Calculations on SrAgScTe3 in No. 11 with r2SCAN + spin-orbit coupling (remark: The undoped crystal's own electrons and holes change the coefficient by 10 μV/K or more up to 10¹⁸ per cm³ at 600 K and up to 10¹⁹ at 900 K, and the second set's often at heavier doping and lower temperature too. Those values hang on the gap, and on giving electrons and holes the same relaxation time. r2SCAN usually makes a gap too narrow. HSE06 gives these bands a gap of 0.81 eV) yield an intrinsic thermopower along the third most conductive direction at 300 K of 276 μV K⁻¹, an intrinsic thermopower along the third most conductive direction at 600 K of 221 μV K⁻¹ and an intrinsic thermopower along the third most conductive direction at 900 K of 202 μV K⁻¹.

With r2SCAN + spin-orbit coupling, we obtain for Rb4OBr2 in I4/mmm (remark: The undoped crystal's own electrons and holes change the coefficient by 10 μV/K or more up to 10¹⁹ per cm³ at 900 K, and the second set's often at heavier doping and lower temperature too. Those values hang on the gap, and on giving electrons and holes the same relaxation time. r2SCAN usually makes a gap too narrow. HSE06 gives these bands a gap of 1.71 eV) a S (undoped, 600 K) of -386 μV K⁻¹ and a S (undoped, 900 K) of -255 μV K⁻¹.

Calculations on CuIn3P2Te2 in No. 115 with HSE06 + spin-orbit coupling yield a S (undoped, 600 K) of -404 μV K⁻¹ and a S (undoped, 900 K) of -286 μV K⁻¹.

Calculations on MgHgSeS in No. 160 with HSE06 + spin-orbit coupling yield a S (undoped, 600 K) of -617 μV K⁻¹ and a S (undoped, 900 K) of -434 μV K⁻¹.

Calculations on SrSnOTe in No. 62 with r2SCAN + spin-orbit coupling yield an intrinsic Seebeck coefficient along the a axis at 600 K of -528 μV K⁻¹, an intrinsic Seebeck coefficient along the a axis at 900 K of -330 μV K⁻¹, a Sb (undoped, 600 K) of 276 μV K⁻¹, a Sb (undoped, 900 K) of 195 μV K⁻¹, a Sc (undoped, 600 K) of 804 μV K⁻¹ and a Sc (undoped, 900 K) of 370 μV K⁻¹.